Formula, Space group, Functional, Result, measured
Al2 Ge2 Mg1, "P-3m1, trigonal", r²SCAN, average atomic basin volume of magnesium from Bader analysis 6.9 Å³; average atomic basin volume of aluminum from Bader analysis 8.5 Å³; average atomic basin volume of germanium from Bader analysis 37.2 Å³, -
La3 N1 Zn1, "Pnma, orthorhombic", r2SCAN+rVV10, formation energy -0.82 eV/atom, -
NH4MnPO4·H2O, Pnma, r2SCAN+U+rVV10, hull distance 0.0 meV per atom; calculated density 2.55 g cm⁻³, "NH4MnPO4(H2O) (orthorhombic, Pmn21): density = 2.49 g/cm³"
MgGa, Cmcm, r²SCAN, R at λ = 450 nm 68 %; R at λ = 550 nm 62 %; R at λ = 633 nm 52 %; R at λ = 650 nm 51 %, -
Ca6CuAg5, Cmmm, r²SCAN, electronic DOS at the Fermi energy 0.82 per eV per atom, -
Nb3Mn8Si, P3m1, r²SCAN, Drude plasma frequency 1.17 eV; r.m.s. Fermi speed 0.94 ×10⁵ m/s; ρλ 36.7 ×10⁻¹⁶ Ω m²; minimum plasma frequency 1.16 eV; largest principal plasma frequency 1.19 eV; resistivity × MFP along the best axis 34.1 ×10⁻¹⁶ Ω m², -
Ca3Ag2Au, Cmmm, r²SCAN, interband ε2 at 3 eV 4.2; interband ε2 at 5 eV 3.6, -
I5 Mg1 Rb3, "I4/mcm, tetragonal", r2SCAN+rVV10, formation energy -1.55 eV/atom, -
Sr3Au9Ga2, Immm, r²SCAN, electronic DOS at the Fermi energy 0.34 per eV per atom, -
Sc6 Se8 Zr1, "Fm-3m, cubic", HSE06, max. abs. magnetic moment per Zr atom (within atomic spheres) 0.20 Bohr magnetons, -
Sc3Pd4Sn4, Immm, r²SCAN, L* 77; CIE a* -1; CIELAB b* 4; chroma in the CIE L*a*b* colour space 4, -
La2 Mn1 Si2, "C2/m, monoclinic", r²SCAN, magnetic moment 0.00 μB per atom, -
P1 Sc1 Te1, "Pnma, orthorhombic", r²SCAN, electronic DOS at the Fermi energy 0.052 per eV per atom, -
Cu5 Pt5 Y2, "Pmmm, orthorhombic", r²SCAN, ε1 at 633 nm -8.9; imaginary relative permittivity (2nk) at 633 nm 17, -
Ca2 O3 Pd1, "Immm, orthorhombic", r²SCAN, electronic band gap at the r2SCAN level without SOC 0.50 eV, -
Au2 Ca3 Mg1, "Immm, orthorhombic", r²SCAN, daylight transmission at 10 nm thickness 37 %; hyperbolic window width 0.00 eV; average interband dielectric loss factor ε″ over the 800–2500 nm band 39, -